Crystal  System  Method  Remark  Equilibrium charge state for E_F = E_VBM of a-Al2O3 [e]  Equilibrium charge state at E_F = E_C in a-Al2O3 [e]
near-interfacial H_i defect in an a-Al2O3/a-SiO2 stack  1.5 Å into the amorphous Al2O3 from interface 1, bonded to 1 O at charge +1, bonded to 2 Al at charge -1  TASK  one site in one model; shallow levels aren't counted; its depth differs with its charge  1  -1